Within CCSD(T)//PBE0-D3(BJ), the gas-phase reaction NbOI3 → NbOI2 + I (remark: not checked against measurements) is found to have a bond strength as the dissociation enthalpy at T = 298 K of 293.3 kJ/mol.
the gas-phase reaction Ge(NMe2)(OiPr)3 → Ge(OiPr)3 + NMe2 was studied in ωB97M-V//PBE0-D3(BJ) (remark: not checked against measurements), where its bond strength as the dissociation enthalpy at T = 298 K equals 319.2 kJ/mol, its ΔG (298 K, 1 bar) equals 257 kJ/mol, its ΔG (500 K, 1 bar) equals 215 kJ/mol and its ΔG (700 K, 1 bar) equals 173 kJ/mol.
Within ωB97M-V//PBE0-D3(BJ), the gas-phase reaction In(OH) → In + OH (remark: not checked against measurements; spin-orbit coupling is treated only roughly) is found to have a bond strength as the dissociation enthalpy at T = 298 K of 389.9 kJ/mol, a ΔG (298 K, 1 bar) of 360 kJ/mol, a ΔG (500 K, 1 bar) of 339 kJ/mol and a ΔG (700 K, 1 bar) of 318 kJ/mol.
the gas-phase reaction BCl(NH2)2 → BCl(NH2) + NH2 was studied in r2SCAN-D4//PBE0-D3(BJ) (remark: not checked against measurements), where its bond strength as the dissociation enthalpy at T = 298 K equals 506.9 kJ/mol.
Within ωB97M(2)//PBE0-D3(BJ), the gas-phase reaction Al(hfac)3 → Al(hfac)2 + hfac (hfac: hexafluoroacetylacetonato) (remark: not checked against measurements; the program warned about an electronic state) is found to have a bond strength as the dissociation enthalpy at T = 298 K of 460.6 kJ/mol.
the gas-phase reaction SiH4 → SiH3 + H was studied in ωB97M(2)//PBE0-D3(BJ), where its bond strength as the dissociation enthalpy at T = 298 K equals 386.2 kJ/mol.
Within PBE0-D3(BJ), the gas-phase reaction P(NH2)3 → P(NH2)2 + NH2 (remark: not checked against measurements) is found to have a bond strength as the dissociation enthalpy at T = 298 K of 334.7 kJ/mol and a molar reaction entropy Δ_rS_m at 298 K and 1 bar of 173 J/(mol K).
Within r2SCAN-D4//PBE0-D3(BJ), the gas-phase reaction WHF5 → WF5 + H (remark: not checked against measurements) is found to have a bond strength as the dissociation enthalpy at T = 298 K of 226.0 kJ/mol.
Within ωB97M-V//PBE0-D3(BJ), the gas-phase reaction TiCp(NEtMe)3 → TiCp(NEtMe)2 + NEtMe (remark: not checked against measurements) is found to have a bond strength as the dissociation enthalpy at T = 298 K of 259.5 kJ/mol, a ΔG (298 K, 1 bar) of 193 kJ/mol, a ΔG (500 K, 1 bar) of 148 kJ/mol and a ΔG (700 K, 1 bar) of 105 kJ/mol.
Within CCSD(T)//PBE0-D3(BJ), the gas-phase reaction PtCl2(cod) → PtCl2 + cod (cod: 1,5-cyclooctadiene) (remark: not checked against measurements; spin-orbit coupling is treated only roughly; the program warned about an electronic state) is found to have a bond strength as the dissociation enthalpy at T = 298 K of 326.7 kJ/mol.
the gas-phase reaction SeEt2 → SeEt + Et was studied in ωB97M(2)//PBE0-D3(BJ), where its bond strength as the dissociation enthalpy at T = 298 K equals 273.2 kJ/mol.
Within ωB97M-V//PBE0-D3(BJ), the gas-phase reaction Ni(CO)3(PEt3) → Ni(CO)3 + PEt3 (remark: this method missed its lab check; unsure, as CCSD(T) disagrees) is found to have a bond strength as the dissociation enthalpy at T = 298 K of 136.3 kJ/mol, a ΔG (298 K, 1 bar) of 82 kJ/mol, a ΔG (500 K, 1 bar) of 43 kJ/mol and a ΔG (700 K, 1 bar) of 3 kJ/mol.
Within CCSD(T)//PBE0-D3(BJ), the gas-phase reaction GeCl3(OtBu) → GeCl3 + OtBu (remark: not checked against measurements) is found to have a bond strength as the dissociation enthalpy at T = 298 K of 376.9 kJ/mol.
the gas-phase reaction ZrH(OMe)3 → Zr(OMe)3 + H was studied in r2SCAN-D4//PBE0-D3(BJ) (remark: not checked against measurements), where its bond strength as the dissociation enthalpy at T = 298 K equals 300.1 kJ/mol.
Within r2SCAN-D4//PBE0-D3(BJ), the gas-phase reaction HfF4(thf) → HfF4 + THF (thf: tetrahydrofuran) (remark: not checked against measurements) is found to have a bond strength as the dissociation enthalpy at T = 298 K of 95.4 kJ/mol.
Within CCSD(T)//PBE0-D3(BJ), the gas-phase reaction MnCp(CO)2(SMe2) → MnCp(CO)(SMe2) + CO is found to have a bond strength as the dissociation enthalpy at T = 298 K of 195.7 kJ/mol.
the gas-phase reaction Li(NMe2) → Li + NMe2 was studied in ωB97M-V//PBE0-D3(BJ) (remark: not checked against measurements), where its bond strength as the dissociation enthalpy at T = 298 K equals 241.9 kJ/mol, its ΔG (298 K, 1 bar) equals 205 kJ/mol, its ΔG (500 K, 1 bar) equals 180 kJ/mol and its ΔG (700 K, 1 bar) equals 155 kJ/mol.
the gas-phase reaction VO(OEt)3 → VO(OEt)2 + OEt was studied in r2SCAN-D4//PBE0-D3(BJ) (remark: not checked against measurements), where its bond strength as the dissociation enthalpy at T = 298 K equals 367.0 kJ/mol.
the gas-phase reaction InCl3(NH3) → InCl3 + NH3 was studied in r2SCAN-D4//PBE0-D3(BJ) (remark: this method missed its lab check), where its bond strength as the dissociation enthalpy at T = 298 K equals 121.8 kJ/mol.
the gas-phase reaction P(vinyl)Cl2 → PCl2 + vinyl was studied in ωB97M(2)//PBE0-D3(BJ) (remark: not checked against measurements), where its bond strength as the dissociation enthalpy at T = 298 K equals 335.9 kJ/mol.
the gas-phase reaction SbMe2(NEt2) → SbMe2 + NEt2 was studied in PBE0-D3(BJ) (remark: not checked against measurements), where its bond strength as the dissociation enthalpy at T = 298 K equals 204.2 kJ/mol and its molar reaction entropy Δ_rS_m at 298 K and 1 bar equals 184 J/(mol K).
Within ωB97M(2)//PBE0-D3(BJ), the gas-phase reaction Y(dmae)3 → Y(dmae)2 + dmae (dmae: 2-dimethylaminoethoxo) (remark: not checked against measurements; the functionals disagree widely) is found to have a bond strength as the dissociation enthalpy at T = 298 K of 535.2 kJ/mol.
the gas-phase reaction HfCl(OMe)3 → HfCl(OMe)2 + OMe was studied in ωB97M-V//PBE0-D3(BJ) (remark: not checked against measurements), where its bond strength as the dissociation enthalpy at T = 298 K equals 490.7 kJ/mol, its ΔG (298 K, 1 bar) equals 439 kJ/mol, its ΔG (500 K, 1 bar) equals 400 kJ/mol and its ΔG (700 K, 1 bar) equals 362 kJ/mol.
Within ωB97M-V//PBE0-D3(BJ), the gas-phase reaction BF3(NH2Me) → BF3 + MeNH2 (remark: this method missed its lab check) is found to have a bond strength as the dissociation enthalpy at T = 298 K of 106.6 kJ/mol, a ΔG (298 K, 1 bar) of 59 kJ/mol, a ΔG (500 K, 1 bar) of 26 kJ/mol and a ΔG (700 K, 1 bar) of -6 kJ/mol.
the gas-phase reaction GeMe3(OSiMe3) → GeMe3 + OSiMe3 was studied in ωB97M-V//PBE0-D3(BJ) (remark: not checked against measurements), where its bond strength as the dissociation enthalpy at T = 298 K equals 462.7 kJ/mol, its ΔG (298 K, 1 bar) equals 408 kJ/mol, its ΔG (500 K, 1 bar) equals 369 kJ/mol and its ΔG (700 K, 1 bar) equals 330 kJ/mol.
Within ωB97M-V//PBE0-D3(BJ), the gas-phase reaction BH2(NCO) → BH2 + NCO (remark: not checked against measurements) is found to have a bond strength as the dissociation enthalpy at T = 298 K of 579.5 kJ/mol, a ΔG (298 K, 1 bar) of 536 kJ/mol, a ΔG (500 K, 1 bar) of 506 kJ/mol and a ΔG (700 K, 1 bar) of 475 kJ/mol.
Within ωB97M(2)//PBE0-D3(BJ), the gas-phase reaction LaCp2(NMe2) → LaCp2 + NMe2 (remark: not checked against measurements) is found to have a bond strength as the dissociation enthalpy at T = 298 K of 339.2 kJ/mol.
the gas-phase reaction MoO(NH2)4 → MoO(NH2)3 + NH2 was studied in r2SCAN-D4//PBE0-D3(BJ) (remark: not checked against measurements), where its bond strength as the dissociation enthalpy at T = 298 K equals 216.6 kJ/mol.
Within ωB97M(2)//PBE0-D3(BJ), the gas-phase reaction SiCl3(Me-amd) → SiCl2(Me-amd) + Cl (Me-amd: N,N'-dimethylacetamidinato) is found to have a bond strength as the dissociation enthalpy at T = 298 K of 454.5 kJ/mol.
the gas-phase reaction SnEtCl3 → SnCl3 + Et was studied in PBE0-D3(BJ), where its bond strength as the dissociation enthalpy at T = 298 K equals 259.6 kJ/mol and its molar reaction entropy Δ_rS_m at 298 K and 1 bar equals 183 J/(mol K).
Within r2SCAN-D4//PBE0-D3(BJ), the gas-phase reaction SnMe2(NH2)2 → SnMe(NH2)2 + Me is found to have a bond strength as the dissociation enthalpy at T = 298 K of 243.7 kJ/mol.
Within r2SCAN-D4//PBE0-D3(BJ), the gas-phase reaction YCl2(NHtBu) → YCl2 + NHtBu (remark: not checked against measurements) is found to have a bond strength as the dissociation enthalpy at T = 298 K of 381.1 kJ/mol.